CsGa₇ (space group R-3m) | DFT-r2SCAN | resistivity at 300 K of a square wire 8 nm wide in r2SCAN, with any correction for spin-orbit coupling: 108.7 μΩ cm | Drude lifetime of the electrons at 300 K in r2SCAN, with any correction for spin-orbit coupling: 7.3 fs | phonon-limited resistivity at 77 K by Ziman's formula in r2SCAN, with any correction for spin-orbit coupling: 20.14 μΩ cm | plasma energy in r2SCAN, with any correction for spin-orbit coupling: 2.58 eV | rise of the phonon-limited resistivity with temperature at 300 K in r2SCAN, with any correction for spin-orbit coupling: 0.348 % per K | ratio of the highest to the lowest resistivity by direction: 10.58
Ge₅Te₆ (space group R-3) | DFT-r2SCAN | density: 5.46 g/cm³ | energy above competing phases: 52 meV/atom | cohesive energy: 3.01 eV/atom
N₃SnY₄ (space group P6₃/mmc) | DFT-r2SCAN | free path beyond which half of the heat is carried at 300 K by the Boltzmann equation in r2SCAN: 18.7 nm | share of the heat-carrying phonons' scattering that is by four-phonon collisions at 300 K by the Boltzmann equation in r2SCAN: 3.6 %
CdO₈Zn₇ (space group P3m1) | DFT-r2SCAN | lattice thermal conductivity along a at 300 K by the Boltzmann equation in r2SCAN: 14.53 W/(m K) | lattice thermal conductivity along b at 300 K by the Boltzmann equation in r2SCAN: 14.53 W/(m K) | lattice thermal conductivity along c at 300 K by the Boltzmann equation in r2SCAN: 16.34 W/(m K) | free path beyond which half of the heat is carried at 300 K by the Boltzmann equation in r2SCAN: 62.2 nm | mean lattice thermal conductivity with one isotope of each element at 300 K by the Boltzmann equation in r2SCAN: 16.36 W/(m K) | share of the heat-carrying phonons' scattering that is by four-phonon collisions at 300 K by the Boltzmann equation in r2SCAN: 11.0 %
Ca6SnO8 (space group Fm-3m) | full matrix elements in PBEsol, on HSE06's bands | electron mobility from full matrix elements: 120 cm²/(V s)
Na2LiAlF6 (space group P21/c) | the Bethe-Salpeter equation for an X-ray absorption spectrum (on r²SCAN's bands) (remark: at one of F's 3 sites) | cross-section at the first peak of the F K edge by the Bethe-Salpeter equation: 1.35 Mb
Hg₆Th (space group P4/mmm) | DFT-r2SCAN | formation energy: -0.17 eV/atom
CrB-type AlHf | the Boltzmann equation for a metal (r²SCAN, scaled by Ziman's formula, with PBEsol's spin-orbit correction) | phonon-limited resistivity at 77 K by Ziman's formula: 4.59 μΩ cm
MgZn2S3 (space group Cmc21), (100) surface | DFT-r2SCAN | surface energy: 0.49 J/m2
(011)-oriented ClNZn₂ surface (space group Pna2₁) | DFT-r2SCAN | surface energy: 0.73 J/m2
B₂RuY (space group Pnma) | DFT-r2SCAN | phonon-limited resistivity at 300 K along the best direction in r2SCAN: 194.80 μΩ cm | ratio of the highest to the lowest resistivity by direction in r2SCAN: 1.19 | phonon-limited resistivity at 77 K by Ziman's formula in r2SCAN: 25.05 μΩ cm | rise of the phonon-limited resistivity with temperature at 300 K in r2SCAN: 0.414 % per K | Drude lifetime of the electrons at 300 K in r2SCAN: 5.2 fs | plasma energy in r2SCAN: 2.09 eV
GdAl2 (space group Fd-3m) | DFT-r2SCAN | theoretical band gap: 0.00 eV